DFT results

Q: What does PBEsol+SOC give for Co3Ge (space group Fm-3m)?
A: The magnetic moment per atom is 0.95 μB/atom.

Q: What does PBEsol+SOC give for EuCo4P3 (space group P4/mmm) (on the lattice of EuCu4P3)?
A: The magnetic moment per atom is 0.97 μB/atom.

Task: estimate the SOGGA result for Ni13Pd3 (space group P-6m2) (at 2.5 GPa).
Answer: magnetic moment per atom 0.56 μB/atom

Q: What does EV93 give for Bi2Cr2Ra (space group I4/mmm) (under biaxial strain of +1% in the (110) plane)?
A: The magnetic moment per atom is 0.00 μB/atom.

Q: What does LDA give for CoLaGe (space group P4/nmm)?
A: The magnetic moment per atom is 0.14 μB/atom.

Q: What does r²SCAN give for Pd9Fe2Mg (space group P4/mmm)?
A: The magnetic moment per atom is 0.76 μB/atom.

Q: What does r²SCAN give for Rh2LaO6 (space group P-31m) (under biaxial strain of -1.2% in the (10-10) plane)?
A: The magnetic moment per atom is 0.33 μB/atom.

Q: What does PBEsol+SOC give for Cr3Cu2SbS8 (space group R-3m)?
A: The magnetic moment per atom is 0.58 μB/atom.

Q: What does PBEsol give for In2CoSc3 (space group P4/mmm) (at 5 GPa)?
A: The magnetic moment per atom is 0.00 μB/atom.

Task: estimate the HSE06 result for MnSrCl4 (space group P2/m) (parallel spin configuration).
Answer: magnetic moment per atom 0.83 μB/atom

Q: What does AM05 give for AlCrAc2O6 (space group P4/mmm) (remark: not the ground state)?
A: The magnetic moment per atom is 0.30 μB/atom.

Task: estimate the LDA result for Ag2Pt4MoTi (space group P-4m2).
Answer: magnetic moment per atom 0.34 μB/atom

Q: What does r2SCAN+SOC give for IrRuNb2O8 (space group Imm2) (under biaxial strain of +1.5% in the (001) plane)?
A: The magnetic moment per atom is 0.08 μB/atom.

Q: What does PBEsol give for Ga2Co4FeMn (space group R-3m) (R-3m ordering, 50% unlike pairs)?
A: The magnetic moment per atom is 1.14 μB/atom.

Q: What does PBEsol+SOC give for CrBrI2 (space group Ama2) (remark: not the ground state)?
A: The magnetic moment per atom is 0.75 μB/atom.

Q: What does r²SCAN give for MnBa3Sb2O6 (space group P-3m1) (at 3 GPa)?
A: The magnetic moment per atom is 0.37 μB/atom.

Task: estimate the LDA result for Co3Mn8Nb (space group P3m1).
Answer: magnetic moment per atom 0.25 μB/atom

Q: What does r²SCAN give for CuCo3CaB (space group P6/mmm) (under biaxial strain of -0.75% in the (0001) plane)?
A: The magnetic moment per atom is 0.46 μB/atom.

Task: estimate the LDA (VWN) result for Ni2CoRu5 (space group I4/mmm) (at 4 GPa).
Answer: magnetic moment per atom 0.19 μB/atom

Q: What does N12 give for Co2Rh3V3 (space group Immm) (at 12 GPa)?
A: The magnetic moment per atom is 0.08 μB/atom.

Q: What does PBEsol give for Al2Cu6CoRu3 (space group Cm) (ε_[010] = +3%, uniaxial)?
A: The magnetic moment per atom is 0.17 μB/atom.

Task: estimate the PBEsol+SOC result for AuRuMn2Sb2 (space group P-4m2).
Answer: magnetic moment per atom 1.18 μB/atom

Q: What does LDA give for ReCs2F6 (space group P-3m1)?
A: The magnetic moment per atom is 0.33 μB/atom.

Task: estimate the LDA result for CoFeReGe (space group F-43m).
Answer: magnetic moment per atom 0.66 μB/atom